First-principles data

We ran transition-state theory with Eckart tunneling on PW6B95-D3(BJ)//ωB97X-D3(BJ) on the insertion reaction WO2Cl2 + GeH2 → WO2(GeH2Cl)Cl in the gas phase (remark: the same calculation in ωB97M-V missed its lab check on rates; in ωB97M-V at 300 °C it's limited by collisions, so only an upper bound; overstated, as the saddle lies below the reactants; may be far slower at low pressure) and found that its decadic logarithm of the reaction rate constant in cm³ per molecule per second at 100 °C in the high-pressure limit is -9.5, its decadic logarithm of the reaction rate constant in cm³ per molecule per second at 200 °C in the high-pressure limit is -9.5, its decadic logarithm of the reaction rate constant in cm³ per molecule per second at 300 °C in the high-pressure limit is -9.4 and its decadic logarithm of the reaction rate constant in cm³ per molecule per second at 400 °C in the high-pressure limit is -9.4.